DFT results

Compound & Symmetry & Theory & Result \\
\hline
Mg$_2$Cu$_2$Zn & #15 & DFT (r2SCAN) & nearest-neighbour bond length d(Cu–Zn) 2.41 Å; nearest-neighbour bond length d(Mg–Cu) 2.72 Å \\
Cu$_6$CrO$_8$ & #225 & r2SCAN+U & nearest-neighbour bond length d(Cu–O) 1.90 Å; nearest-neighbour bond length d(Cr–O) 2.12 Å \\